Simulation summary

HSE06 run on diamond-cubic Ge [No. 227], Hg substitutional (Hg_Ge), at the measured lattice, charge 0, spin 1, about C3v symmetry, nucleus: Hg with 4 Ge at 2.50 to 2.57 Å, part of the defect and with the most spin (remark: the ground state is unsure; probably depends on the cell's size; sensitive to the k-mesh; rough, as it's sensitive to the k-mesh; the isotropic part lacks core polarization) finished: ¹⁹⁹Hg principal hyperfine constant A1 (smallest in magnitude) = -301 MHz, Hg-199 hyperfine principal value with the intermediate modulus = -301 MHz, ¹⁹⁹Hg hyperfine tensor eigenvalue of largest absolute value = -478 MHz